Calculated properties

A Ta atom (in C8H20N2OTa; bonded to 2 N and O, and to O of the surface) of the adsorbed product of the step O-Ta(NtBu)(NEt2)2* + H2O → O-Ta(NtBu)(NEt2)(OH)* + HNEt2 (earlier: Ta(NtBu)(NEt2)3 binds at O-H and loses NEt2 as HNEt2) on am-Ta2O5 with a surface OH concentration of 4.7 per nm² (adsorbed at a surface density of 0.79 × 10¹⁴ per cm²) was studied in PBEsol ΔSCF on r2SCAN+rVV10 geometries (remark: its lab check passed, but had no case like this; one small patch, and a learned potential made the glass; the surface is metastable, as it has a lower form; its calibration, in a metal, may not carry over; the product may have lower forms; less sure for a transition metal in a compound), where its BE(Ta 4f7/2) relative to E_vac of the surface prior to adsorption (single-line experimental calibration) equals 29.09 eV.

A surface Ta atom (bonded to 10 Ta, and to 2 C and 2 O of the adsorbate; level with the adsorbate-free surface's top heavy atom) beside the adsorbed product of the step Mo(CO)6 → Mo(CO)5* + CO* on clean Ta(110) (adsorbed at a surface density of 0.81 × 10¹⁴ per cm²) was studied in RPBE ΔSCF on r2SCAN+rVV10 geometries (remark: its lab check passed, but had no case like this; the product may have lower forms), where its EB(Ta 4f7/2) (EF = 0, calibrated to one experimental line) equals 22.32 eV and its ΔBE(Ta 4f7/2) vs. the substrate peak equals 0.76 eV.

Within PBEsol ΔSCF on r2SCAN+rVV10 geometries, a Ta atom (in C12H29N3Ta; bonded to 3 N, and to 3 O of the surface) of the adsorbed product of the step O-H* + Ta(NtBu)(NEt2)3 → O-Ta(NtBu)(NEt2)2* + HNEt2 on hydroxylated (001) surface of monoclinic HfO2 with 7.6 bridging OH groups per nm² (adsorbed at a surface density of 0.95 × 10¹⁴ per cm²) (remark: its lab check passed, but had no case like this; its calibration, in a metal, may not carry over; the product may have lower forms; less sure for a transition metal in a compound) is found to have a BE(Ta 4f7/2) relative to E_vac of the surface prior to adsorption (single-line experimental calibration) of 28.86 eV.

A surface Ta atom (bonded to 5 N, and to Cl and Zr of the adsorbate; 0.5 Å below the adsorbate-free surface's top heavy atom; one of 2 alike) beside intact adsorbed ZrCl4 on clean, distorted cubic TaN(100) surface (adsorbed at a surface density of 0.65 × 10¹⁴ per cm²) was studied in PBEsol ΔSCF on r2SCAN+rVV10 geometries (remark: its lab check passed, but had no case like this; the thin slab distorts; the surface is metastable, as it has a lower form; the slab is probably too thin, so it may be 0.4 eV off; its calibration, in a metal, may not carry over), where its EB(Ta 4f7/2) (EF = 0, calibrated to one experimental line) equals 23.69 eV.

Within r2SCAN ΔSCF on r2SCAN+rVV10 geometries, a Ta atom (in C8H20N2OTa; bonded to 2 N and O, and to 2 O of the surface) of the adsorbed product of the step O-Ta(NtBu)(NEt2)2* + H2O → O-Ta(NtBu)(NEt2)(OH)* + HNEt2 (earlier: Ta(NtBu)(NEt2)3 binds at O-H and loses NEt2 as HNEt2) on hydroxylated hexagonal La2O3(0001) (10.0 OH/nm²) (adsorbed at a surface density of 0.83 × 10¹⁴ per cm²) (remark: its lab check passed, but had no case like this; one of several forms of this termination; the surface is metastable, as it has a lower form; its calibration, in a metal, may not carry over; the product may have lower forms; a little less sure, as it converged slowly; less sure for a transition metal in a compound) is found to have a BE(Ta 4f7/2) relative to E_vac of the surface prior to adsorption (single-line experimental calibration) of 28.09 eV.

A Ta atom (in C8H24N4Ta; bonded to 4 N, and to 2 O of the surface) of the adsorbed product of the step O-H* + Ta(NMe2)5 → O-Ta(NMe2)4* + HNMe2 on (0001) face of wurtzite-structure ZnO after hydroxylation, carrying 5.6 OH bridges per nm² (adsorbed at a surface density of 0.92 × 10¹⁴ per cm²) was studied in r2SCAN ΔSCF on r2SCAN+rVV10 geometries (remark: its lab check passed, but had no case like this; the slab has an unscreened polarization field; the slab's own field lowers the top's lines by roughly 0.2 eV against the substrate's; its calibration, in a metal, may not carry over; the product may have lower forms; less sure for a transition metal in a compound), where its BE(Ta 4f7/2) relative to E_vac of the surface prior to adsorption (single-line experimental calibration) equals 27.54 eV.